## clean W(110) surface, surface W atom (bonded to H and 10 W; level with the adsorbate-free surface's top heavy atom) beside reacted SiH3(NiPr2) (split into C6H16NSi (on W) and H (on W)), coverage = 0.88/nm2
RPBE ΔSCF on r²SCAN+rVV10 geometries results
remark: its lab check passed, but had no case like this; other products may be lower
binding energy E_b of the tungsten 4f7/2 level with respect to the Fermi energy after calibration to one experimental line: 31.18 eV
W 4f7/2 chemical shift referenced to the substrate's own W 4f7/2 line: -0.21 eV